| formula | space group | method | a [Å] |
|---|---|---|---|
| ErPdCu4 | F-43m | DFT-PBEsol | 6.954 |